Simulation summary

Compound  Case  Theory  Remark  Result
hydroxylated (101) face of α-cristobalite SiO2 with 4.9 OH nm⁻² present as single silanols  band of the C-H stretch of CH bonded to two C and Ru (4 modes per cell) at the reacting site after the step O-H* + Ru(EtCp)(dmpd) → O-Ru(EtCp)* + Hdmpd (dmpd = 2,4-dimethylpentadienyl), simulation cell of 1.6 nm²  r2SCAN+rVV10  the product may have lower forms  d_avg of the bonds involved in the stretching mode 1.082 Å; Cartesian interatomic force constant along the bond 33.5 eV/Å²
H/Si(110) (H-capped everywhere but the reacting site)  band of the Ge-Si stretch of SiH3 bonded to Ge (2 modes per cell) at the reacting site after the step Si2H6(g) → SiH3* + SiH3* (at two bonded surface atoms (bare Ge and bare Ge)), simulation cell of 1.3 nm²  rev-vdW-DF2  the product may have lower forms  d_avg of the bonds involved in the stretching mode 2.411 Å
β-Si3N4(0001) with NH2 and NH coverages of 6.0 and 6.0 nm⁻²  band of the N-H stretch of hydrogen-bonded NH bonded to two Si (2 modes per cell) at the reacting site after the step N-H* + SiMe2(NMe2)2 → N-SiMe2(NMe2)* + HNMe2, simulation cell of 1.5 nm²  GGA-PBEsol  the product may have lower forms  d_avg of the bonds involved in the stretching mode 1.042 Å